Simulation summary

monoclinic HfO2 (space group P21/c), Sc on Hf's site next to Zr on Hf's site, charge 0, spin 1/2, about C1 symmetry, nucleus: O with 2 Hf at 2.02 to 2.11 Å and 1 Sc at 2.06 Å, 2.77 Å from the atom with the most spin; DD-PBE0 on HSE06 geometries; ¹⁷O Fermi contact term: -6.31 MHz; anisotropic part b of the ¹⁷O hyperfine interaction (A∥ = a$_{iso}$ + 2b): -6.58 MHz; ¹⁷O quadrupole coupling constant: 0.74 MHz; integrated spin magnetization in the atom's Voronoi volume: 0.037 electrons
Ta$_2$AlC (space group P6$_3$/mmc, #194), Si$_\text{i}$ diffusion; DFT (r2SCAN) (remark: not checked against measurements); activation energy for migration within the (001) plane: 0.43 eV; upper-bound activation energy for migration in three dimensions: 7.21 eV; dissolution energy of Si at the rate-limiting saddle point (reference: bulk silicon): 2.44 eV
AlH3(N(CH3)3) adsorbed on Al-terminated RuAl(100) precovered with 2.5 Me-amd per nm², 1.61 nm² cell, Me-amd: N,N'-dimethylacetamidinate; RPBE//rev-vdW-DF2 (remark: the same calculation in rev-vdW-DF2 missed its lab check on clean surfaces); adsorption energy, with more negative values meaning stronger binding: 0.08 eV
interstitial F at the coincidence interface of tetragonal MoSi$_2$(110) with Ru(0001), one solute atom per 1.24 nm², matched at 7:19 surface cells, rotated by 4.2°, Ru strained by 1.6% and 1.3%; DFT (r2SCAN) (remark: not checked against measurements; an idealized interface, with no sites tried inside the Ru; the conductor would break within itself first); bulk-to-free-surface segregation energy of an interstitial solute, bulk MoSi$_2$ to MoSi$_2$ fracture surface (negative ⇒ segregation favoured): -6.26 eV
otherwise clean AlSb(110) surface, reaction PH3(g) + Cl* → PH2* + HCl(g) (exchange with a surface group; the molecule's H atom bonds to the surface group's Cl atom, and the rest of the molecule stays on the surface) at a surface Al atom, a neighbouring Sb bears H, 1.61 nm² cell; rev-vdW-DF2//r²SCAN+rVV10 (remark: not checked against measurements; no saddle was found); activation energy from the adsorbed state: 2.07 eV
Ti$_5$Si$_3$ (pentatitanium trisilicide) (space group P6$_3$/mcm, #193), vacancy-mediated migration of Cr, on Ti's site, paired with a vacancy of Ti; optB86b-vdW on r²SCAN geometries (remark: the same calculation in r2SCAN missed its lab check); activation energy for diffusion with a frozen-in vacancy concentration: 2.99 eV
single Ti-for-W substitution in a freestanding 2H-WSe$_2$ monolayer strained in plane to ε$_{xx}$ = ε$_{yy}$ = −2%; rev-vdW-DF2 (remark: a lower bound, as the guest's own compounds aren't counted; not checked against measurements); W-rich formation energy for charge state q = 0, with titanium supplied from its hcp metal: -0.54 eV; Se-rich formation energy for charge state q = 0, with titanium supplied from its hcp metal: -1.98 eV
HfZrO$_4$ (hafnium zirconate) (space group Pc, #7), complex formed by a Si substitutional on Hf and a W substitutional on Hf (Si$_\text{Hf}$–W$_\text{Hf}$), polar orthorhombic phase, Hf and Zr in alternate (001) planes, charge +1, spin 1/2, about C1 symmetry, nucleus: Zr with 7 O at 2.05 to 2.26 Å, 3.38 Å from the atom with the most spin; DD-PBE0 on HSE06 geometries (remark: hardly checked against measurements for such a metal; the isotropic part is numerically unsure by about 3 MHz; the isotropic part lacks core polarization); isotropic component of the ⁹¹Zr hyperfine tensor: -19.3 MHz